{"compound": "VCs₂F₄", "space_group": "I4/mmm, #139", "method": "TASK", "remark": "not the ground state", "largest spin moment on one atom [μB]": 2.786}
{"compound": "Al₂Ga₂N₃P", "space_group": "Cmm2, #35", "system": "neutral Al-on-Ga antisite defect (Al(Ga)), 32-atom host supercell, chemical potentials taken from the elemental phases", "method": "DFT-LDA", "remark": "doubtful: it includes the strain energy of another functional's geometry", "formation energy [eV]": -1.3}
{"compound": "MoTa₂N₃", "space_group": "Pmc2₁, #26", "system": "neutral N monovacancy (V(N)) (next to 4 Mo and 1 Ta), calculated in a cell of 24 atoms", "method": "hybrid DFT (HSE06)", "density of states within about 0.4 eV of the Fermi level [states/eV per atom]": 0.210}
{"compound": "Sc8As3Te3Se", "space_group": "R-3m", "system": "neutral Te interstitial, 30-atom cell, from the pure elements", "method": "DFT (r2SCAN)", "formation energy [eV]": -3.6}
{"compound": "TaAlSi", "space_group": "P3212", "system": "(0001) surface, 6.7 Å film", "method": "hybrid DFT (HSE06)", "remark": "doubtful: it includes the strain energy of another functional's geometry", "surface energy [J/m²]": 2.3}
{"compound": "HfTa2TiO8", "space_group": "Cm", "system": "N substituting for O (site 4 of 8), 1 in 24", "method": "BEEF-vdW", "density of states within about 0.4 eV of the Fermi level [states/eV per atom]": 0.253}
{"compound": "B6C", "space_group": "R-3m", "system": "Ge substituting for B (next to 1 C), 1 in 48", "method": "r²SCAN+SOC", "substitution energy [eV]": 2.8}
{"compound": "zincblende beryllium selenide", "space_group": "F4̄3m, #216", "system": "Cr dopant on a Be site (Cr(Be)), substituted fraction x = 1/27", "method": "MACE-MPA-0 (machine-learned potential)", "substitution energy [eV]": 2.0}
{"compound": "AlCaSi", "space_group": "I4₁md, #109", "method": "DFT (r2SCAN)", "volume [Å³ per atom]": 22}
{"compound": "Al₅AgNi₄", "space_group": "P4/mmm, #123", "system": "neutral Ni-on-Ag antisite defect (Ni(Ag)), calculated in a cell of 40 atoms", "method": "DFT (r2SCAN)", "mean outward shift of the defect site's first shell of neighbours [Å]": -0.076, "largest shift of a host atom [Å]": 0.138}
{"compound": "In₂TeS", "space_group": "Pmn2₁, #31", "method": "PET-MAD-S 1.6+D3(BJ) (machine-learned potential)", "shear modulus (Hill average) [GPa]": 18.51, "Young's modulus (Hill average) [GPa]": 46.16, "highest zone-centre vibration of the computed cell [cm⁻¹]": 301.5, "Poisson's ratio (Hill average)": 0.247, "longitudinal speed of sound in a polycrystal [km/s]": 3.099, "transverse speed of sound in a polycrystal [km/s]": 1.796}
{"compound": "Pb₃SnO₈", "space_group": "Pm, #6", "method": "DFT (PBEsol)", "density of states within about 0.4 eV of the Fermi level [states/eV per atom]": 0.493, "energy of mixing from PbO2 and SnO2 in the Pnma structure [meV/atom]": 9.301}
{"compound": "L12 NbRu3", "space_group": "Pm-3m", "system": "Mn substituting for Nb, 1 in 8", "method": "hybrid DFT (HSE06)", "remark": "doubtful", "net spin moment of the cell [μB]": 0.331}
{"compound": "GaZn₃La₂Ge₄", "space_group": "P4̄m2, #115", "method": "DFT (r2SCAN)", "lattice constant a [Å]": 4.581, "lattice constant c [Å]": 9.650}
{"compound": "AlAu₂", "space_group": "Cmc2₁, #36", "system": "(010) face, 4.4 Å thick film", "method": "hybrid DFT (HSE06)", "remark": "doubtful: it includes the strain energy of another functional's geometry", "surface energy [J/m²]": 1.0}
{"compound": "Pd2PtSn2", "space_group": "Cmc21", "method": "DFT (r2SCAN)", "formation energy [eV per atom]": -0.5}
{"compound": "Zn₂Hg₂CdTe₅", "space_group": "R3m, #160", "method": "hybrid DFT (HSE06)", "formation energy [eV per atom]": -0.5}
{"compound": "Fr₄SbAs₅", "space_group": "Cm, #8", "method": "DFT (PBEsol)", "volume [Å³ per atom]": 42}
{"compound": "AlPt₄Sc₂Si", "space_group": "Amm2, #38", "system": "(010) face, 7.1 Å thick film", "method": "DFT (r2SCAN)", "mean distance to the nearest neighbour [Å]": 2.520, "distance between the film's outermost nuclei [Å]": 5.852, "shortest distance between two atoms [Å]": 2.383}
{"compound": "Cd2HgS2Se", "space_group": "Imm2", "system": "(010) surface, 8.4 Å film", "method": "mBEEF", "electron affinity [eV]": 4.5}
{"compound": "In₃Zr₅", "space_group": "P6₃/mcm, #193", "system": "neutral In monovacancy (V(In)), calculated in a cell of 32 atoms", "method": "DFT (r2SCAN)", "density of states within about 0.4 eV of the Fermi level [states/eV per atom]": 0.962}
{"compound": "AlPd₃Pt₄", "space_group": "C2/m, #12", "system": "Ga dopant on an Al site (Ga(Al)), substituted fraction x = 1/4", "method": "hybrid DFT (HSE06)", "density of states within about 0.4 eV of the Fermi level [states/eV per atom]": 0.712}
{"compound": "InNi₅", "space_group": "Cmmm, #65", "method": "PBEsol+DMFT", "largest lasting moment of a d shell in the paramagnet [μB]": 0.225, "largest instantaneous moment of a d shell [μB]": 1.019, "mass enhancement of the quasiparticles": 1.988}
{"compound": "Re₂Sc", "space_group": "P6₃/mmc, #194", "method": "DFT (r2SCAN)", "formation energy [eV per atom]": -0.4}